{"compound": "heavily doped GaAs (F-43m) with 3.7% substitution of Ga by Cd ([Cd] = 8.1×10²⁰ cm⁻³)", "system": "periodic dopants in the neutral charge state, lattice vectors of the r2SCAN-relaxed undoped host, spin-orbit effects omitted", "method": "HSE06 on r²SCAN geometries", "remark": "not checked against measurements", "host-core-aligned shift of the valence band maximum (VBM) with doping [eV]": 0.180, "spectral weight P_Km(k) of the valence band edge state [%]": 88, "Cd share of the VB edge [%]": 4.3, "CBM energy of the doped crystal relative to the pristine CBM, after alignment at the host cores [eV]": 0.054, "Bloch spectral weight of the CB edge [%]": 95, "Cd contribution to the conduction band minimum [%]": 0.3}
{"compound": "2H-phase WSe₂ (P63/mmc) with 6.25% substitution of As for Se (dopant density 2.0×10²¹ cm⁻³)", "system": "non-SOC calculation, bulk layered phase, ordered array of charge-neutral dopants, undoped lattice constants from r2SCAN+rVV10", "method": "HSE06 on r²SCAN+rVV10 geometries", "remark": "not checked against measurements", "host-core-aligned shift of the valence band maximum (VBM) with doping [eV]": 0.310, "spectral weight P_Km(k) of the valence band edge state [%]": 83, "As share of the VB edge [%]": 8.7, "valence band edge spin splitting (minority minus majority) [eV]": 0.183, "CBM energy of the doped crystal relative to the pristine CBM, after alignment at the host cores [eV]": 0.069, "Bloch spectral weight of the CB edge [%]": 97}
{"compound": "bulk Ge (Fd-3m) containing As_Ge defects at a site fraction of 1.85% (8.1×10²⁰ cm⁻³)", "system": "periodic dopants in charge state q = 0, undoped lattice parameters from r2SCAN, w/o SOC, CB edge taken as E_c(L)", "method": "DFT-r2SCAN", "remark": "not checked against measurements", "host-core-aligned shift of the valence band maximum (VBM) with doping [eV]": -0.067, "spectral weight P_Km(k) of the valence band edge state [%]": 99, "As share of the VB edge [%]": 1.5, "CBM energy of the doped crystal relative to the pristine CBM, after alignment at the host cores [eV]": -0.122, "Bloch spectral weight of the CB edge [%]": 92, "As contribution to the conduction band minimum [%]": 4.9}
{"compound": "B-doped GaAs (F-43m, 6.25% of Ga sites substituted, 1.4×10²¹ cm⁻³)", "system": "periodic dopants in the neutral charge state, lattice vectors of the r2SCAN-relaxed undoped host, spin-orbit effects omitted", "method": "DFT-r2SCAN", "remark": "not checked against measurements", "host-core-aligned shift of the valence band maximum (VBM) with doping [eV]": -0.004, "spectral weight P_Km(k) of the valence band edge state [%]": 96, "B share of the VB edge [%]": 0.9, "CBM energy of the doped crystal relative to the pristine CBM, after alignment at the host cores [eV]": -0.154, "Bloch spectral weight of the CB edge [%]": 96, "B contribution to the conduction band minimum [%]": 4.2}
{"compound": "4H-SiC (space group P6₃mc) in which P replaces 2.08% of the Si atoms (1.0×10²¹ cm⁻³)", "system": "ordered neutral k-site dopants, 4 C neighbors, undoped-host lattice (r2SCAN), site sym. 3m, w/o SOC", "method": "DFT-r2SCAN", "remark": "not checked against measurements; another form is close in energy, and other methods may prefer it", "host-core-aligned shift of the valence band maximum (VBM) with doping [eV]": -0.035, "spectral weight P_Km(k) of the valence band edge state [%]": 99, "P share of the VB edge [%]": 0.5, "CBM energy of the doped crystal relative to the pristine CBM, after alignment at the host cores [eV]": -0.045, "Bloch spectral weight of the CB edge [%]": 99, "P contribution to the conduction band minimum [%]": 3.3}
{"compound": "4H-SiC (P63mc) with N on 0.781% of the C sites (3.8×10²⁰ cm⁻³)", "system": "periodic array of neutral dopants, site beside 4 Si (hexagonal), at the undoped r2SCAN lattice, site symmetry 3m, no spin-orbit coupling", "method": "TASK on r²SCAN geometries", "remark": "not checked against measurements; another form is close in energy, and other methods may prefer it", "host-core-aligned shift of the valence band maximum (VBM) with doping [eV]": -0.017, "spectral weight P_Km(k) of the valence band edge state [%]": 99, "N share of the VB edge [%]": 0.1, "CBM energy of the doped crystal relative to the pristine CBM, after alignment at the host cores [eV]": -0.031, "Bloch spectral weight of the CB edge [%]": 96, "N contribution to the conduction band minimum [%]": 0.4}
{"compound": "Ta-doped SnO₂ (P42/mnm, 4.17% of Sn sites substituted, 1.1×10²¹ cm⁻³)", "system": "periodic dopants in the neutral charge state, lattice vectors of the r2SCAN-relaxed undoped host, spin-orbit effects omitted", "method": "HSE06 on r²SCAN geometries", "remark": "not checked against measurements", "host-core-aligned shift of the valence band maximum (VBM) with doping [eV]": -0.041, "spectral weight P_Km(k) of the valence band edge state [%]": 99, "Ta share of the VB edge [%]": 0.0, "CBM energy of the doped crystal relative to the pristine CBM, after alignment at the host cores [eV]": -0.029, "Bloch spectral weight of the CB edge [%]": 97, "Ta contribution to the conduction band minimum [%]": 1.0}
{"compound": "W-doped InGaZnO₄ (R3m, 11.1% of Zn sites substituted, 1.4×10²¹ cm⁻³)", "system": "Ga/Zn layer-ordered crystal, periodic neutral dopants on C_s sites, pristine r2SCAN cell, no SOC", "method": "HSE06 on r²SCAN geometries", "remark": "not checked against measurements", "host-core-aligned shift of the valence band maximum (VBM) with doping [eV]": -0.189, "spectral weight P_Km(k) of the valence band edge state [%]": 52, "W share of the VB edge [%]": 0.2, "valence band edge spin splitting (minority minus majority) [eV]": 0.004, "CBM energy of the doped crystal relative to the pristine CBM, after alignment at the host cores [eV]": -0.317, "Bloch spectral weight of the CB edge [%]": 99}
{"compound": "W-doped β-Ga₂O₃ (C2/m, 8.33% of Ga sites substituted, 3.2×10²¹ cm⁻³)", "system": "neutral dopants periodically arranged on C_s sites with 6-fold oxygen coordination, undoped lattice constants from r2SCAN, SOC omitted", "method": "HSE06 on r²SCAN geometries", "remark": "not checked against measurements", "host-core-aligned shift of the valence band maximum (VBM) with doping [eV]": -0.082, "spectral weight P_Km(k) of the valence band edge state [%]": 96, "W share of the VB edge [%]": 0.2, "valence band edge spin splitting (minority minus majority) [eV]": 0.059, "CBM energy of the doped crystal relative to the pristine CBM, after alignment at the host cores [eV]": 0.222, "Bloch spectral weight of the CB edge [%]": 89}
{"compound": "ZnO (P63mc) with Br on 2.78% of the O sites (1.2×10²¹ cm⁻³)", "system": "periodic array of neutral dopants, at the undoped r2SCAN lattice, no spin-orbit coupling", "method": "TASK on r²SCAN geometries", "remark": "not checked against measurements", "host-core-aligned shift of the valence band maximum (VBM) with doping [eV]": 0.008, "spectral weight P_Km(k) of the valence band edge state [%]": 91, "Br share of the VB edge [%]": 0.4, "CBM energy of the doped crystal relative to the pristine CBM, after alignment at the host cores [eV]": -0.039, "Bloch spectral weight of the CB edge [%]": 97, "Br contribution to the conduction band minimum [%]": 0.9}
{"compound": "Si₃Ge (space group P-4m2) with 4.17% of the Si atoms replaced by In (1.5×10²¹ cm⁻³)", "system": "ordered alloy, periodic array of neutral dopants, site beside 2 Si and 2 Ge, at the undoped r2SCAN lattice, site symmetry mm2, no spin-orbit coupling", "method": "DFT-r2SCAN", "remark": "not checked against measurements; another form is close in energy, and other methods may prefer it", "host-core-aligned shift of the valence band maximum (VBM) with doping [eV]": 0.281, "spectral weight P_Km(k) of the valence band edge state [%]": 84, "In share of the VB edge [%]": 9.2, "CBM energy of the doped crystal relative to the pristine CBM, after alignment at the host cores [eV]": 0.084, "Bloch spectral weight of the CB edge [%]": 97, "In contribution to the conduction band minimum [%]": 2.4}
{"compound": "In2O3 (Ia-3) with Lu on 6.25% of the In sites (1.9×10²¹ cm⁻³)", "system": "periodic array of neutral dopants, site beside 6 O, at the undoped r2SCAN lattice, site symmetry 2, no spin-orbit coupling", "method": "DFT-r2SCAN", "remark": "not checked against measurements; another form is close in energy, and other methods may prefer it", "host-core-aligned shift of the valence band maximum (VBM) with doping [eV]": -0.024, "spectral weight P_Km(k) of the valence band edge state [%]": 94, "Lu share of the VB edge [%]": 0.2, "CBM energy of the doped crystal relative to the pristine CBM, after alignment at the host cores [eV]": 0.173, "Bloch spectral weight of the CB edge [%]": 97, "Lu contribution to the conduction band minimum [%]": 1.9}
{"compound": "SiGe (F-43m) with In on 3.7% of the Si sites (8.7×10²⁰ cm⁻³)", "system": "ordered alloy, periodic array of neutral dopants, at the undoped r2SCAN lattice, no spin-orbit coupling", "method": "DFT-r2SCAN", "remark": "not checked against measurements", "host-core-aligned shift of the valence band maximum (VBM) with doping [eV]": 0.244, "spectral weight P_Km(k) of the valence band edge state [%]": 80, "In share of the VB edge [%]": 8.5, "CBM energy of the doped crystal relative to the pristine CBM, after alignment at the host cores [eV]": 0.056, "Bloch spectral weight of the CB edge [%]": 97, "In contribution to the conduction band minimum [%]": 1.6}
{"compound": "In₂O₃ (cubic, Ia-3) with a substitutional Cl content of 9.5×10²⁰/cm³ (2.08% of O lattice sites)", "system": "periodic dopants in the neutral charge state, lattice vectors of the r2SCAN-relaxed undoped host, spin-orbit effects omitted", "method": "TASK on r²SCAN geometries", "remark": "not checked against measurements", "host-core-aligned shift of the valence band maximum (VBM) with doping [eV]": -0.034, "spectral weight P_Km(k) of the valence band edge state [%]": 97, "Cl share of the VB edge [%]": 0.5, "CBM energy of the doped crystal relative to the pristine CBM, after alignment at the host cores [eV]": -0.058, "Bloch spectral weight of the CB edge [%]": 98, "Cl contribution to the conduction band minimum [%]": 0.9}
{"compound": "Tl-doped InGaZnO₄ (R3m, 25% of Ga sites substituted, 3.1×10²¹ cm⁻³)", "system": "crystal with separate Ga and Zn layers, neutral dopants in a periodic supercell, undoped r2SCAN lattice parameters, without SOC", "method": "TASK on r²SCAN geometries", "remark": "not checked against measurements", "host-core-aligned shift of the valence band maximum (VBM) with doping [eV]": 0.033, "spectral weight P_Km(k) of the valence band edge state [%]": 94, "Tl share of the VB edge [%]": 0.3, "CBM energy of the doped crystal relative to the pristine CBM, after alignment at the host cores [eV]": -0.517, "Bloch spectral weight of the CB edge [%]": 91, "Tl contribution to the conduction band minimum [%]": 20}
{"compound": "InGaZnO4 (R3m) with Tl on 25% of the In sites (3.1×10²¹ cm⁻³)", "system": "crystal with Ga and Zn in separate layers, periodic array of neutral dopants, at the undoped r2SCAN lattice, no spin-orbit coupling", "method": "DFT-r2SCAN", "remark": "not checked against measurements", "host-core-aligned shift of the valence band maximum (VBM) with doping [eV]": 0.008, "spectral weight P_Km(k) of the valence band edge state [%]": 99, "Tl share of the VB edge [%]": 0.5, "CBM energy of the doped crystal relative to the pristine CBM, after alignment at the host cores [eV]": -0.249, "Bloch spectral weight of the CB edge [%]": 96, "Tl contribution to the conduction band minimum [%]": 14}
{"compound": "C-doped SiGe (F-43m, 6.25% of Ge sites substituted, 1.5×10²¹ cm⁻³)", "system": "neutral dopants arranged periodically in an ordered alloy, fixed undoped r2SCAN cell, without spin-orbit interaction", "method": "LAK on r²SCAN geometries", "remark": "not checked against measurements", "host-core-aligned shift of the valence band maximum (VBM) with doping [eV]": -0.024, "spectral weight P_Km(k) of the valence band edge state [%]": 92, "C share of the VB edge [%]": 2.3, "CBM energy of the doped crystal relative to the pristine CBM, after alignment at the host cores [eV]": -0.042, "Bloch spectral weight of the CB edge [%]": 93, "C contribution to the conduction band minimum [%]": 2.2}
{"compound": "In2O3 (Ia-3) with La on 6.25% of the In sites (1.9×10²¹ cm⁻³)", "system": "periodic array of neutral dopants, site beside 6 O, at the undoped r2SCAN lattice, site symmetry 2, no spin-orbit coupling", "method": "DFT-r2SCAN", "remark": "not checked against measurements; another form is close in energy, and other methods may prefer it", "host-core-aligned shift of the valence band maximum (VBM) with doping [eV]": -0.053, "spectral weight P_Km(k) of the valence band edge state [%]": 94, "La share of the VB edge [%]": 2.0, "CBM energy of the doped crystal relative to the pristine CBM, after alignment at the host cores [eV]": 0.240, "Bloch spectral weight of the CB edge [%]": 88, "La contribution to the conduction band minimum [%]": 0.7}
{"compound": "2H-MoSe2 (P63/mmc) with Ta on 3.12% of the Mo sites (5.0×10²⁰ cm⁻³)", "system": "bulk layered crystal, periodic array of neutral dopants, at the undoped r2SCAN+rVV10 lattice, no spin-orbit coupling", "method": "r²SCAN on r²SCAN+rVV10 geometries", "remark": "not checked against measurements", "host-core-aligned shift of the valence band maximum (VBM) with doping [eV]": 0.052, "spectral weight P_Km(k) of the valence band edge state [%]": 96, "Ta share of the VB edge [%]": 2.5, "CBM energy of the doped crystal relative to the pristine CBM, after alignment at the host cores [eV]": 0.027, "Bloch spectral weight of the CB edge [%]": 98, "Ta contribution to the conduction band minimum [%]": 0.5}
{"compound": "4H-SiC:Al (P63mc, 1.56% of C sites, [Al] = 7.6×10²⁰ cm⁻³)", "system": "ordered array of neutral impurities on hexagonal (h) sites, 4 nearest-neighbor Si, pure host's r2SCAN lattice, local symmetry 3m, spin-orbit coupling neglected", "method": "LAK on r²SCAN geometries", "remark": "not checked against measurements; another form is close in energy, and other methods may prefer it", "host-core-aligned shift of the valence band maximum (VBM) with doping [eV]": -0.119, "spectral weight P_Km(k) of the valence band edge state [%]": 82, "Al share of the VB edge [%]": 0.6, "valence band edge spin splitting (minority minus majority) [eV]": 0.016, "CBM energy of the doped crystal relative to the pristine CBM, after alignment at the host cores [eV]": -0.024, "Bloch spectral weight of the CB edge [%]": 97}
{"compound": "hexagonal ZnO (P63mc) in which Ge substitutes for 2.08% of the Zn (dopant concentration 8.8×10²⁰ cm⁻³)", "system": "periodic dopants in the neutral charge state, lattice vectors of the r2SCAN-relaxed undoped host, spin-orbit effects omitted", "method": "HSE06 on r²SCAN geometries", "remark": "not checked against measurements", "host-core-aligned shift of the valence band maximum (VBM) with doping [eV]": -0.034, "spectral weight P_Km(k) of the valence band edge state [%]": 90, "Ge share of the VB edge [%]": 0.0, "CBM energy of the doped crystal relative to the pristine CBM, after alignment at the host cores [eV]": -0.310, "Bloch spectral weight of the CB edge [%]": 96, "Ge contribution to the conduction band minimum [%]": 2.9}
{"compound": "3C-SiC crystal (F-43m) with 3.0×10²¹ tellurium atoms per cubic centimeter incorporated on 6.25% of its carbon sites", "system": "periodic dopants in the neutral charge state, lattice vectors of the r2SCAN-relaxed undoped host, spin-orbit effects omitted", "method": "TASK on r²SCAN geometries", "remark": "not checked against measurements", "host-core-aligned shift of the valence band maximum (VBM) with doping [eV]": 0.196, "spectral weight P_Km(k) of the valence band edge state [%]": 77, "Te share of the VB edge [%]": 21, "CBM energy of the doped crystal relative to the pristine CBM, after alignment at the host cores [eV]": -0.479, "Bloch spectral weight of the CB edge [%]": 97, "Te contribution to the conduction band minimum [%]": 7.3}
{"compound": "arsenic-doped 2H-WSe₂ (P63/mmc) at a doping level of 5.0×10²⁰ atoms/cm³ (1.56% Se-site substitution)", "system": "non-SOC calculation, bulk layered phase, ordered array of charge-neutral dopants, undoped lattice constants from r2SCAN+rVV10", "method": "TASK on r²SCAN+rVV10 geometries", "remark": "not checked against measurements", "host-core-aligned shift of the valence band maximum (VBM) with doping [eV]": 0.066, "spectral weight P_Km(k) of the valence band edge state [%]": 96, "As share of the VB edge [%]": 1.9, "CBM energy of the doped crystal relative to the pristine CBM, after alignment at the host cores [eV]": 0.020, "Bloch spectral weight of the CB edge [%]": 98, "As contribution to the conduction band minimum [%]": 0.2}
{"compound": "tin-doped β-Ga₂O₃ (C2/m) at a doping level of 6.3×10²⁰ cm⁻³ (1.67% of the gallium sites)", "system": "neutral dopants periodically arranged on C_s sites with 6-fold oxygen coordination, undoped lattice constants from r2SCAN, SOC omitted", "method": "DFT-r2SCAN", "remark": "not checked against measurements", "host-core-aligned shift of the valence band maximum (VBM) with doping [eV]": -0.026, "spectral weight P_Km(k) of the valence band edge state [%]": 98, "Sn share of the VB edge [%]": 0.0, "CBM energy of the doped crystal relative to the pristine CBM, after alignment at the host cores [eV]": -0.070, "Bloch spectral weight of the CB edge [%]": 99, "Sn contribution to the conduction band minimum [%]": 2.3}
{"compound": "4H-SiC:As (P63mc, 1.56% of C sites, [As] = 7.6×10²⁰ cm⁻³)", "system": "ordered array of neutral impurities on hexagonal (h) sites, 4 nearest-neighbor Si, pure host's r2SCAN lattice, local symmetry 3m, spin-orbit coupling neglected", "method": "DFT-r2SCAN", "remark": "not checked against measurements; another form is close in energy, and other methods may prefer it", "host-core-aligned shift of the valence band maximum (VBM) with doping [eV]": 0.031, "spectral weight P_Km(k) of the valence band edge state [%]": 93, "As share of the VB edge [%]": 4.5, "CBM energy of the doped crystal relative to the pristine CBM, after alignment at the host cores [eV]": -0.076, "Bloch spectral weight of the CB edge [%]": 93, "As contribution to the conduction band minimum [%]": 1.4}
{"compound": "F-doped SnO₂ (P42/mnm, 3.12% of O sites substituted, 1.7×10²¹ cm⁻³)", "system": "periodic dopants in the neutral charge state, lattice vectors of the r2SCAN-relaxed undoped host, spin-orbit effects omitted", "method": "DFT-r2SCAN", "remark": "not checked against measurements", "host-core-aligned shift of the valence band maximum (VBM) with doping [eV]": -0.071, "spectral weight P_Km(k) of the valence band edge state [%]": 95, "F share of the VB edge [%]": 0.2, "CBM energy of the doped crystal relative to the pristine CBM, after alignment at the host cores [eV]": -0.148, "Bloch spectral weight of the CB edge [%]": 99, "F contribution to the conduction band minimum [%]": 0.7}
{"compound": "nitrogen-doped 2H-WS₂ (P63/mmc) at a doping level of 5.7×10²⁰ atoms/cm³ (1.56% S-site substitution)", "system": "non-SOC calculation, bulk layered phase, ordered array of charge-neutral dopants, undoped lattice constants from r2SCAN+rVV10", "method": "LAK on r²SCAN+rVV10 geometries", "remark": "not checked against measurements", "host-core-aligned shift of the valence band maximum (VBM) with doping [eV]": 0.140, "spectral weight P_Km(k) of the valence band edge state [%]": 87, "N share of the VB edge [%]": 3.8, "CBM energy of the doped crystal relative to the pristine CBM, after alignment at the host cores [eV]": 0.048, "Bloch spectral weight of the CB edge [%]": 96, "N contribution to the conduction band minimum [%]": 0.2}
{"compound": "Si₃Ge in the P-4m2 structure with 1.56% substitution of Ge by Sn (1.9×10²⁰ cm⁻³)", "system": "neutral dopants arranged periodically in an ordered alloy, fixed undoped r2SCAN cell, without spin-orbit interaction", "method": "LAK on r²SCAN geometries", "remark": "not checked against measurements", "host-core-aligned shift of the valence band maximum (VBM) with doping [eV]": 0.008, "spectral weight P_Km(k) of the valence band edge state [%]": 99, "Sn share of the VB edge [%]": 1.1, "CBM energy of the doped crystal relative to the pristine CBM, after alignment at the host cores [eV]": -0.001, "Bloch spectral weight of the CB edge [%]": 100, "Sn contribution to the conduction band minimum [%]": 0.7}
{"compound": "Ce-doped SnO₂ (P42/mnm, 4.17% of Sn sites substituted, 1.1×10²¹ cm⁻³)", "system": "periodic dopants in the neutral charge state, lattice vectors of the r2SCAN-relaxed undoped host, spin-orbit effects omitted", "method": "HSE06 on r²SCAN geometries", "remark": "not checked against measurements", "host-core-aligned shift of the valence band maximum (VBM) with doping [eV]": -0.005, "spectral weight P_Km(k) of the valence band edge state [%]": 98, "Ce share of the VB edge [%]": 0.0, "CBM energy of the doped crystal relative to the pristine CBM, after alignment at the host cores [eV]": 0.251, "Bloch spectral weight of the CB edge [%]": 90, "Ce contribution to the conduction band minimum [%]": 0.4}
{"compound": "arsenic-doped 2H-WSe₂ (P63/mmc) at a doping level of 6.7×10²⁰ atoms/cm³ (2.08% Se-site substitution)", "system": "non-SOC calculation, bulk layered phase, ordered array of charge-neutral dopants, undoped lattice constants from r2SCAN+rVV10", "method": "HSE06 on r²SCAN+rVV10 geometries", "remark": "not checked against measurements", "host-core-aligned shift of the valence band maximum (VBM) with doping [eV]": 0.122, "spectral weight P_Km(k) of the valence band edge state [%]": 95, "As share of the VB edge [%]": 3.1, "CBM energy of the doped crystal relative to the pristine CBM, after alignment at the host cores [eV]": 0.032, "Bloch spectral weight of the CB edge [%]": 99, "As contribution to the conduction band minimum [%]": 0.2}
{"compound": "Si₃Ge (space group P-4m2) with 4.17% of the Si atoms replaced by Bi (1.5×10²¹ cm⁻³)", "system": "ordered alloy, periodic array of neutral dopants, site beside 2 Si and 2 Ge, at the undoped r2SCAN lattice, site symmetry mm2, no spin-orbit coupling", "method": "TASK on r²SCAN geometries", "remark": "not checked against measurements; another form is close in energy, and other methods may prefer it", "host-core-aligned shift of the valence band maximum (VBM) with doping [eV]": -0.051, "spectral weight P_Km(k) of the valence band edge state [%]": 96, "Bi share of the VB edge [%]": 6.2, "CBM energy of the doped crystal relative to the pristine CBM, after alignment at the host cores [eV]": -0.089, "Bloch spectral weight of the CB edge [%]": 95, "Bi contribution to the conduction band minimum [%]": 2.5}
{"compound": "Ta-doped InGaZnO₄ (R3m, 11.1% of Ga sites substituted, 1.4×10²¹ cm⁻³)", "system": "crystal with separate Ga and Zn layers, neutral dopants in a periodic supercell, undoped r2SCAN lattice parameters, without SOC", "method": "TASK on r²SCAN geometries", "remark": "not checked against measurements", "host-core-aligned shift of the valence band maximum (VBM) with doping [eV]": -0.119, "spectral weight P_Km(k) of the valence band edge state [%]": 92, "Ta share of the VB edge [%]": 0.2, "CBM energy of the doped crystal relative to the pristine CBM, after alignment at the host cores [eV]": -0.096, "Bloch spectral weight of the CB edge [%]": 98, "Ta contribution to the conduction band minimum [%]": 1.2}